First-principles data

formula & symmetry & functional & remark & conduction-band effective mass [m₀] \\
\hline
triclinic As$_2$OS$_2$ & #1 & r2SCAN+D4 & - & 0.32 \\
orthorhombic Be$_2$TeSe & #65 & DFT-PBEsol & - & 0.45 \\
tetragonal YSrNO & #123 & TM & doubtful & 0.24 \\
tetragonal SrCs$_2$F$_4$ & #139 & r2SCAN+D4 & - & 0.48 \\
tetragonal Na$_3$H$_2$At & #139 & rev-vdW-DF2 & - & 0.42 \\
trigonal Zn$_4$S$_3$Te & #156 & DFT-r2SCAN & - & 0.18 \\
orthorhombic Pb$_3$S$_2$Se & #63 & OFR2 & - & 0.52 \\
BaHfAs2O8 & C2/m & DFT-r2SCAN & doubtful & 0.50 \\
monoclinic PdCsBr$_3$ & #12 & DFT-PBEsol & doubtful & 2.37 \\
Mg5SSe3Te & R3m & DFT-PBEsol & - & 0.20 \\
Mg2LaCdP3 & P63/mmc & DFT-HSE06 & - & 0.48 \\
tetragonal Bi$_3$Mg$_4$K & #123 & DFT-r2SCAN & - & 0.40 \\
Br5CdClRbSb & #1 & DFT-PBEsol & doubtful & 1.07 \\
TlSeO3F & P21/m & DFT-HSE06 & - & 0.57 \\
Rb4SnPbAs4 & I222 & DFT-r2SCAN & doubtful & 0.23 \\
Mg2Cd2ZnTe5 & R3m & PBEsol+U & - & 0.10 \\
triclinic GaAl$_3$Y$_4$O$_{12}$ & #2 & HISS & - & 1.44 \\
cubic ReSSe & #216 & LAK & - & 0.42 \\
tetragonal Ga$_4$P$_2$AsSb & #121 & DFT-PBEsol & - & 0.06 \\
rhombohedral TiSiC$_2$ & #160 & LDA (VWN) & doubtful & 0.77 \\
CsLuSeTe & R3m & MVS & - & 0.46 \\
Sr2TeI2 & P-3m1 & vdW-DF-cx & - & 0.43 \\
tetragonal HgAgCsSe$_2$ & #119 & MS1 & - & 0.15 \\
trigonal Zn$_4$Hg$_2$S$_3$Se$_3$ & #156 & GLLB-SC & - & 0.10 \\